DFT results

| crystal | space group | system | theory | thermal expansion anisotropy (α_max − α_min along the cell axes) from 300 K to 1200 K in MD with a universal potential [×10⁻⁶ K⁻¹] |
|---|---|---|---|---|
| Ba2Sc2O5 | P4/mmm, #123 | temperature: 1200 | PET-MAD | 6.4 |
| NiP3 | Im-3, #204 | temperature: 1200 | PET-MAD | 0.0 |